DFT results

barium pyrovanadate (Ba$_{2}$V$_{2}$O$_{7}$) (#2), gap: own, wavelength: 224, period: 116, width: 35, height: 174 by Meep, on r2SCAN → extinction ratio of the wire grid at 224 nm 20.4 dB, wire-grid transmittance T at λ = 224 nm 37 %